Within r2SCAN on HSE06 geometries, the Ti vacancy in tetragonal strontium titanium oxide [I4/mcm, No. 140] (charge -1, spin 1/2, about C1 symmetry, nucleus: Sr with 12 O at 2.49 to 2.90 Å, 2.49 Å from the atom with the most spin) (remark: this charge is never the stable one; the state is in doubt; some of the distortion may be the host's own) is found to have a nuclear quadrupole coupling constant of ⁸⁷Sr of 24.6 MHz and an atomic spin population (Voronoi partitioning) of -0.001 electrons.